Computed values

crystal & case & theory & remark & average ion-clamped dielectric constant ε_∞ \\
\hline
P21/c monoclinic ZrO2 with 6.25% La and 6.25% Gd cation-site substitution and 3.12% compensating O-site vacancies & relaxed lattice parameters and positions (zero stress), one Zr28La2Gd2O62 SQS, no configurational averaging & r2SCAN & not checked against measurements & 4.74 \\
Hf0.5Zr0.5O2 in the tetragonal P42/nmc structure with Dy replacing 6.25% of the cations, charge-balanced by vacancies on 1.56% of the O sites & relaxed lattice parameters and positions (zero stress), one Hf15Zr15Dy2O63 SQS, no configurational averaging & HSE06 & not checked against measurements & 4.55 \\
Y–Ge co-doped polar o-phase Hf0.5Zr0.5O2 (Pca2_1) with Y on 12.5% and Ge on 6.25% of cation sites, compensated by vacancies on 3.12% of O sites & relaxed lattice parameters and positions (zero stress), one Hf13Zr13Y4Ge2O62 SQS, no configurational averaging & HSE06 & not checked against measurements & 4.35 \\
HfO2 in the tetragonal P42/nmc structure with Y replacing 6.25% of the cations, charge-balanced by vacancies on 1.56% of the O sites & ε_xx = ε_yy = +3% referred to the polar phase's (111) plane, this phase's own lowest-energy orientation, one SQS realization, Hf30Y2O63 & r2SCAN+rVV10 & not checked against measurements; the tetragonal cell is distorted, and is tetragonal only on average & 4.63 \\
HfO2:Pr (12.5 cat%) in the monoclinic P21/c phase with compensating V_O on 3.12% of sites & relaxed lattice parameters and positions (zero stress), one Hf28Pr4O62 SQS, no configurational averaging & HSE06 & not checked against measurements & 4.20 \\
ZrO2 in the tetragonal P42/nmc structure with Ca replacing 3.12% of the cations, charge-balanced by vacancies on 1.56% of the O sites & ε_xx = ε_yy = +1% referred to the polar phase's (111) plane, this phase's own lowest-energy orientation, one SQS realization, Zr31CaO63 & r2SCAN & not checked against measurements & 4.99 \\
gadolinium–titanium co-doped tetragonal Hf0.5Zr0.5O2 (P42/nmc), on 12.5% and 6.25% of cation sites respectively, with 3.12% of O sites vacant as compensation & relaxed lattice parameters and positions (zero stress), one Hf13Zr13Gd4Ti2O62 SQS, no configurational averaging & PBEsol & not checked against measurements; the tetragonal cell is distorted, and is tetragonal only on average & 5.26 \\
Hf0.5Zr0.5O2, tetragonal, S.G. P42/nmc, 6.25% of cation sites occupied by Ti & ε_xx = ε_yy = -3% referred to the polar phase's (111) plane, this phase's own lowest-energy orientation, one SQS realization, Hf15Zr15Ti2O64 & r2SCAN+rVV10 & not checked against measurements; the tetragonal cell is distorted, and is tetragonal only on average & 4.88 \\
ZrO2:Pb (9.38 cat%) in the monoclinic P21/c phase with compensating V_O on 4.69% of sites & relaxed lattice parameters and positions (zero stress), one Zr29Pb3O61 SQS, no configurational averaging & r2SCAN & not checked against measurements & 5.05 \\
tetragonal (P42/nmc) HfO2 with Al on 6.25% of the cation sites and compensating vacancies on 1.56% of the O sites & clamped to the polar phase's (111) plane at -2% biaxial strain, in its own lowest orientation, one quasi-random Hf30Al2O63 cell & LDA & not checked against measurements; the tetragonal cell is distorted, and is tetragonal only on average & 5.02 \\
tetragonal (P42/nmc) ZrO2 with La on 18.8% of the cation sites and compensating vacancies on 4.69% of the O sites & stress-free, one quasi-random Zr26La6O61 cell & r2SCAN & not checked against measurements; the tetragonal cell is distorted, and is tetragonal only on average; nearer to cubic than to tetragonal & 4.89 \\
La–Ce co-doped polar o-phase ZrO2 (Pca2_1) with La on 12.5% and Ce on 6.25% of cation sites, compensated by vacancies on 3.12% of O sites & relaxed lattice parameters and positions (zero stress), one Zr26La4Ce2O62 SQS, no configurational averaging & r2SCAN+rVV10 & not checked against measurements; the polar phase is strongly distorted & 5.08 \\
(Si, Ce) co-doped monoclinic ZrO2 (P21/c) with 6.25% Si and 6.25% Ce on the cation sites & relaxed lattice parameters and positions (zero stress), one Zr28Si2Ce2O64 SQS, no configurational averaging & HSE06 & not checked against measurements; the monoclinic phase is strongly distorted & 4.46 \\
La-doped t-ZrO2 (P42/nmc) with 6.25% cation substitution, 1.56% charge-compensating and 1.56% uncompensated O vacancies per O site & relaxed lattice parameters and positions (zero stress), one Zr30La2O62 SQS, no configurational averaging & HSE06 & not checked against measurements; the tetragonal cell is distorted, and is tetragonal only on average & 4.82 \\
ZrO2:In (6.25 cat%) in the monoclinic P21/c phase with compensating V_O on 1.56% of sites & relaxed lattice parameters and positions (zero stress), one Zr30In2O63 SQS, no configurational averaging & r2SCAN+rVV10 & not checked against measurements & 4.83 \\
P21/c monoclinic Hf0.5Zr0.5O2 with 3.12% Al and 3.12% Y cation-site substitution and 1.56% compensating O-site vacancies & relaxed lattice parameters and positions (zero stress), one Hf15Zr15AlYO63 SQS, no configurational averaging & HSE06 & not checked against measurements & 4.32 \\